According to DD-r²SCAN, a strontium–vacancy defect pair (Sr_Hf–V_O) in HfZrO4 (hafnium zirconate) (Pc, no. 7) (an ordered alloy, in its lowest form at each charge) (remark: not checked against measurements) has a lowest principal value of the elastic dipole (positive if it expands the crystal) (charge -2, Fermi level at the valence band top) of 10.6 eV, a middle principal value of the elastic dipole (positive if it expands the crystal) (charge -2, Fermi level at the valence band top) of 17.1 eV and a highest principal value of the elastic dipole (positive if it expands the crystal) (charge -2, Fermi level at the valence band top) of 21.1 eV.
According to HSE, a carbon–nitrogen defect pair (C_i–N_i) in 4H-carborundum (in its lowest form at each charge) (remark: not checked against measurements) has a lowest principal value of the elastic dipole (positive if it expands the crystal) (charge -1, Fermi level at the valence band top) of 12.2 eV, a middle principal value of the elastic dipole (positive if it expands the crystal) (charge -1, Fermi level at the valence band top) of 19.2 eV and a highest principal value of the elastic dipole (positive if it expands the crystal) (charge -1, Fermi level at the valence band top) of 53.1 eV.
At the r²SCAN level, Li on Al's site next to Y on Al's site in wurtzite AlN (P63mc) (in its lowest form at each charge) (remark: not checked against measurements) shows a lowest principal value of the elastic dipole (positive if it expands the crystal) (charge -2, Fermi level at the valence band top) of 0.0 eV, a middle principal value of the elastic dipole (positive if it expands the crystal) (charge -2, Fermi level at the valence band top) of 32.4 eV and a highest principal value of the elastic dipole (positive if it expands the crystal) (charge -2, Fermi level at the valence band top) of 33.6 eV.